DFT results

Q: What does DFT-r2SCAN give for InV4Hf (space group F-43m, No. 216)?
A: The hafnium electric field gradient (Vzz) is -1.06 ×10²¹ V/m², the (Vxx − Vyy)/Vzz at the Hf site is 0.00, the size of the Hf NMR quadrupolar coupling CQ is 86.4 MHz, the highest ν_NQR(Hf) is 18.5 MHz, the vanadium electric field gradient (Vzz) is -3.24 ×10²¹ V/m² and the (Vxx − Vyy)/Vzz at the V site is 0.08.

Task: estimate the r2SCAN+U+rVV10 result for TiAuF6 (space group P-1, No. 2).
Answer: titanium electric field gradient (Vzz) -7.71 ×10²¹ V/m², (Vxx − Vyy)/Vzz at the Ti site 0.05, size of the Ti NMR quadrupolar coupling CQ 46.0 MHz and highest ν_NQR(Ti) 9.86 MHz

Q: What does r2SCAN+rVV10 give for Pu2NiRbSe4 (space group Cmcm, No. 63)?
A: The rubidium electric field gradient (Vzz) is -1.56 ×10²¹ V/m², the (Vxx − Vyy)/Vzz at the Rb site is 0.32, the size of the Rb NMR quadrupolar coupling CQ is 5.05 MHz, the highest ν_NQR(Rb) is 2.57 MHz, the nickel electric field gradient (Vzz) is -2.74 ×10²¹ V/m² and the (Vxx − Vyy)/Vzz at the Ni site is 0.46.

Q: What does DFT-r2SCAN give for Ba3Ge2 (space group P4/mbm, No. 127)?
A: The germanium electric field gradient (Vzz) is -5.96 ×10²¹ V/m², the (Vxx − Vyy)/Vzz at the Ge site is 0.10, the size of the Ge NMR quadrupolar coupling CQ is 28.3 MHz and the highest ν_NQR(Ge) is 4.70 MHz.

Task: estimate the DFT-r2SCAN result for ZnAu (space group I41/amd, No. 141).
Answer: zinc electric field gradient (Vzz) 1.85 ×10²¹ V/m², (Vxx − Vyy)/Vzz at the Zn site 0.00, size of the Zn NMR quadrupolar coupling CQ 5.46 MHz and highest ν_NQR(Zn) 1.64 MHz

Q: What does r2SCAN+rVV10 give for NpHo3Cs3S8 (space group R-3m, No. 166)?
A: The cesium electric field gradient (Vzz) is -15.5 ×10²¹ V/m², the (Vxx − Vyy)/Vzz at the Cs site is 0.50, the size of the Cs NMR quadrupolar coupling CQ is 1.29 MHz and the highest ν_NQR(Cs) is 0.269 MHz.

Q: What does DFT-r2SCAN give for Pd5Mg (space group C2/m, No. 12)?
A: The magnesium electric field gradient (Vzz) is -0.14 ×10²¹ V/m², the (Vxx − Vyy)/Vzz at the Mg site is 0.00, the size of the Mg NMR quadrupolar coupling CQ is 0.656 MHz and the highest ν_NQR(Mg) is 0.197 MHz.

Q: What does DFT-r2SCAN give for Nb4Ta3Ti (space group P4/mmm, No. 123)?
A: The titanium electric field gradient (Vzz) is 0.35 ×10²¹ V/m², the (Vxx − Vyy)/Vzz at the Ti site is 0.00, the size of the Ti NMR quadrupolar coupling CQ is 2.08 MHz, the highest ν_NQR(Ti) is 0.446 MHz, the niobium electric field gradient (Vzz) is 2.22 ×10²¹ V/m² and the (Vxx − Vyy)/Vzz at the Nb site is 0.96.

Task: estimate the DFT-r2SCAN result for Mn2Rh9Cu (space group P4/mmm).
Answer: manganese electric field gradient (Vzz) -0.61 ×10²¹ V/m², (Vxx − Vyy)/Vzz at the Mn site 0.14, size of the Mn NMR quadrupolar coupling CQ 4.89 MHz, highest ν_NQR(Mn) 1.46 MHz, copper electric field gradient (Vzz) 0.09 ×10²¹ V/m² and (Vxx − Vyy)/Vzz at the Cu site 0.33

Task: estimate the r2SCAN+rVV10 result for C10H12CdN4O4 (space group P-1, No. 2).
Answer: cadmium electric field gradient (Vzz) 6.24 ×10²¹ V/m² and (Vxx − Vyy)/Vzz at the Cd site 0.76

Q: What does DFT-r2SCAN give for La2H4S (space group R-3m, No. 166)?
A: The lanthanum electric field gradient (Vzz) is 6.89 ×10²¹ V/m², the (Vxx − Vyy)/Vzz at the La site is 0.00, the size of the La NMR quadrupolar coupling CQ is 34.3 MHz, the highest ν_NQR(La) is 7.36 MHz, the sulfur electric field gradient (Vzz) is -0.198 ×10²¹ V/m² and the (Vxx − Vyy)/Vzz at the S site is 0.00.

Q: What does r2SCAN+rVV10 give for GaK2Cl4F (space group P4/mmm, No. 123)?
A: The potassium electric field gradient (Vzz) is 0.178 ×10²¹ V/m², the (Vxx − Vyy)/Vzz at the K site is 0.37, the size of the K NMR quadrupolar coupling CQ is 0.259 MHz, the highest ν_NQR(K) is 0.133 MHz, the gallium electric field gradient (Vzz) is 4.31 ×10²¹ V/m² and the (Vxx − Vyy)/Vzz at the Ga site is 0.00.

Task: estimate the DFT-r2SCAN result for BeNpP (space group P63/mmc, No. 194).
Answer: beryllium electric field gradient (Vzz) -0.22 ×10²¹ V/m², (Vxx − Vyy)/Vzz at the Be site 0.06, size of the Be NMR quadrupolar coupling CQ 0.278 MHz, highest ν_NQR(Be) 0.139 MHz, phosphorus electric field gradient (Vzz) -0.94 ×10²¹ V/m² and (Vxx − Vyy)/Vzz at the P site 0.38

Q: What does DFT-r2SCAN give for Al2Pd5Ce (space group I4/mmm, No. 139)?
A: The aluminum electric field gradient (Vzz) is -0.47 ×10²¹ V/m², the (Vxx − Vyy)/Vzz at the Al site is 0.01, the size of the Al NMR quadrupolar coupling CQ is 1.67 MHz and the highest ν_NQR(Al) is 0.502 MHz.

Task: estimate the DFT-r2SCAN result for AgPdTi (space group P4/nmm, No. 129).
Answer: titanium electric field gradient (Vzz) 2.56 ×10²¹ V/m², (Vxx − Vyy)/Vzz at the Ti site 0.00, size of the Ti NMR quadrupolar coupling CQ 15.3 MHz, highest ν_NQR(Ti) 3.27 MHz, palladium electric field gradient (Vzz) -9.41 ×10²¹ V/m² and (Vxx − Vyy)/Vzz at the Pd site 0.00

Q: What does DFT-r2SCAN give for SrBa2Ge2 (space group P4/mbm, No. 127)?
A: The barium electric field gradient (Vzz) is 10.6 ×10²¹ V/m², the (Vxx − Vyy)/Vzz at the Ba site is 0.24, the size of the Ba NMR quadrupolar coupling CQ is 60.7 MHz, the highest ν_NQR(Ba) is 30.7 MHz, the strontium electric field gradient (Vzz) is 7.89 ×10²¹ V/m² and the (Vxx − Vyy)/Vzz at the Sr site is 0.00.